Task: estimate the GGA-PBE result for Na$_3$NbO$_8$ in I-42m ((001) plane strained biaxially by -1%).
Answer: energy relative to the unstrained cell 1.149 meV/atom and mean in-plane stress, positive in tension -1.276 GPa

Task: estimate the GGA-PBEsol result for AlGaN$_2$ in R3m.
Answer: theoretical smallest direct gap 2.475 eV

Q: What does GGA-PBEsol give for Al$_3$InP$_4$ in P-43m ((001) plane strained biaxially by +1%) (remark: without LO-TO splitting)?
A: The top optical phonon is 418 cm-1.

Task: estimate the PBE+D3(BJ) result for AlB$_3$P$_4$ in P-6m2.
Answer: density 2.114 g/cm³, mean distance to the nearest neighbour 1.981 Å, lattice constant a 3.431 Å, lattice constant c 14.12 Å and mean distance from the P site to its 3 nearest neighbours 1.981 Å

Q: What does GGA-PBE give for GaAl$_4$P$_5$ in R3m?
A: The energy of formation is -0.64 eV/atom.

Task: estimate the DFT-LDA result for Sb$_2$RuCoO$_6$ in P4mm (at a pressure of 2 GPa) (remark: doubtful: it relaxed to a cell whose proportions differ from the given one's by over 8%).
Answer: net moment 0.00 μB/atom

Task: estimate the PBE0@PBE result for SbPF$_{10}$ in P-1.
Answer: theoretical smallest direct gap 7.341 eV

Q: What does SCAN give for ScAlO$_3$ (scandium orthoaluminate) in R3c (ε_[1-100] = +2%, uniaxial) (remark: doubtful)?
A: The mean electron mass is 5.84 m_e.

Q: What does GGA-PBEsol give for Cs$_2$CuInCl$_6$ in P-3m1?
A: The energy of formation is -1.42 eV/atom.

Q: What does PBE+D3(BJ) give for WSSe in P3m1 (-1.5% uniaxial strain along [11-20]) (remark: doubtful)?
A: The mean electron mass is 0.47 m_e.

Task: estimate the GGA-PBE result for SrMnSi$_2$ in I4/mmm (at a pressure of 2 GPa).
Answer: spin polarisation near the Fermi level -31.49 % and largest spin moment on one atom 2.148 μB

Task: estimate the GGA-PBEsol result for tetragonal lithium indate ((001) plane strained biaxially by -1.2%).
Answer: strain normal to the (001) plane 2.146 %

Task: estimate the GFN1-xTB (tight binding) result for SnSi$_4$C$_5$ in R3m.
Answer: hole mass (harmonic mean over directions) 1.172 m_e

Q: What does GGA-PBEsol give for ScGa$_3$O$_6$ in Cm?
A: The mean electron mass is 0.29 m_e.

Task: estimate the GGA-PBEsol result for GaAlAs$_2$ in P3m1 ((0001) plane strained biaxially by -2%).
Answer: energy relative to the unstrained cell 9.852 meV/atom and mean in-plane stress, positive in tension -3.493 GPa

Task: estimate the GGA-PBEsol result for ScGaO3 in P63/mmc (+2.4% biaxial strain in the (11-20) plane).
Answer: energy relative to the unstrained cell 11.52 meV/atom and mean in-plane stress, positive in tension 6.987 GPa